triclinic RuHg7As16 (P1) by HSE06 → theoretical band gap 0.24 eV